First-principles data

monoclinic In4SbS8 (Cm) by r2SCAN+rVV10 -> Bader partial charge averaged over In sites 1.39 e, Bader partial charge averaged over Sb sites 1.38 e, Bader partial charge averaged over S sites -0.87 e
rhombohedral AlAuAg2Y4 (R-3m) by DFT-r2SCAN -> modulus of elasticity in shear 28.5 GPa, Young modulus 76.1 GPa, Poisson coefficient 0.33, theoretical density 6.98 g/cm^3, modulus of hydrostatic compression 76.3 GPa, AU 0.75
rhombohedral BiLa3Cs4S8 (R-3m) by r2SCAN+rVV10 -> ΔHf -1.88 eV/atom
trigonal ZrIn2F6 (P-3m1) by DFT-r2SCAN -> Zr–F nearest-neighbor distance 2.02 Å, In–F nearest-neighbor distance 2.30 Å
triclinic (NH4)2Cu2P6O18·8H2O (P-1) by r2SCAN+rVV10 -> band gap pressure coefficient 1.1 meV/GPa, calculated dE_g/d ln V -0.04 eV, calculated volume deformation potential of the minimum direct band gap 0.04 eV, modulus of hydrostatic compression 35.7 GPa
triclinic SrBa3Sb2O9 (P-1) by DFT-r2SCAN -> electron mass 12° off the c-axis 0.40 m₀, me* at 8° from the (010) plane normal 0.48 m₀, electron effective mass at 16° from the a axis 0.49 m₀
La2Co4GaGe3 (P-4m2) by DFT-r2SCAN -> density of states at the Fermi energy 0.69 per eV per atom
orthorhombic Pd7Ca2Si4 (Pmn21) by DFT-r2SCAN -> Pd 4d orbital occupancy per atom 9.3, normalized first moment of the occupied Pd 4d projected density of states about EF -3.76 eV, Si 3p orbital occupancy per atom 3.0, normalized first moment of the occupied Si 3p projected density of states about EF -3.66 eV
tetragonal AgZr2HfN (P4/mmm) by DFT-r2SCAN (remark: metallic, and in good metals electrons carry most of the heat) -> B/G 1.79, longitudinal speed of sound 5.51 km/s, shear sound velocity 3.12 km/s, Debye velocity 3.47 km/s, Debye temperature θD 397 K, κ_min 0.97 W/mK
SrGaGe (P63/mmc) by DFT-r2SCAN -> worst-axis resistivity scaling figure of merit ρ0 × λ 36.3 ×10⁻¹⁶ Ω m²
orthorhombic Zn4AgPd (Cmmm) by DFT-r2SCAN -> volume-specific absorption cross-section σ_abs/V of a small sphere in H₂O (400–700 nm) 22 μm²/μm³, volume-specific absorption cross-section σ_abs/V of a small sphere in H₂O (700–1350 nm) 2.4 μm²/μm³
BaAg5Se4 (Immm) by r2SCAN+rVV10 -> worst-axis resistivity scaling figure of merit ρ0 × λ 293 ×10⁻¹⁶ Ω m²
monoclinic C11H19NO (P21) by DFT-HSE06 -> calculated minimum direct energy gap 5.53 eV, calculated band gap with SOC 5.49 eV
monoclinic TiNa3Cl6 (P21/c) by DFT-HSE06 -> calculated E_gap 2.74 eV
trigonal Zr6FeLaCsCl18 (P-31c) by r2SCAN+rVV10 -> modulus of elasticity in shear 10.9 GPa, Young modulus 28.0 GPa, Poisson coefficient 0.28, theoretical density 3.45 g/cm^3, modulus of hydrostatic compression 21.3 GPa, AU 0.17
Y3ScTe4 (Cmmm) by r2SCAN+rVV10 -> Y 4d orbital occupancy per atom 2.3, Sc 3d orbital occupancy per atom 2.0, normalized first moment of the occupied Sc 3d projected density of states about EF -2.56 eV, Te 5s orbital occupancy per atom 1.6, normalized first moment of the occupied Te 5s projected density of states about EF -13.01 eV, Te 5p orbital occupancy per atom 4.5
orthorhombic TiSbS3 (Pnma) by r2SCAN+rVV10 -> 44 component of the elastic stiffness tensor in Voigt notation 25.3 GPa, 55 component of the elastic stiffness tensor in Voigt notation 23.6 GPa, 66 component of the elastic stiffness tensor in Voigt notation 42.6 GPa
C20H32O2Si4 (P-1) by DFT-r2SCAN -> r2SCAN-calculated gap in the absence of spin-orbit effects 4.17 eV
monoclinic Ir2Mn (Cm) by DFT-r2SCAN -> atomic volume 14.0 Å3/atom
tetragonal SnGaZn2 (I-42d) by DFT-r2SCAN -> Zn–Ga nearest-neighbor distance 2.50 Å, Zn–Sn nearest-neighbor distance 2.71 Å
RbLiBeH4 (P21/m) by DFT-r2SCAN -> ΔE(VB1–VB2) 0.01 eV
Sc2WMn3 (C2/m) by DFT-r2SCAN -> Bader partial charge averaged over Sc sites 1.46 e, Bader partial charge averaged over W sites -1.29 e, Bader partial charge averaged over Mn sites -0.54 e
VMnAl (I4mm) by DFT-r2SCAN -> plasma frequency ωp 3.01 eV, Fermi-surface rms average of vF 4.05 ×10⁵ m/s, product of resistivity and mean free path 23.1 ×10⁻¹⁶ Ω m², lowest Drude plasma frequency 0.67 eV, maximum plasma frequency 3.65 eV, ρλ product along the best axis 15.7 ×10⁻¹⁶ Ω m²
monoclinic TiPuF7 (P21) by DFT-r2SCAN -> Ti–F nearest-neighbor distance 1.85 Å, Pu–F nearest-neighbor distance 2.27 Å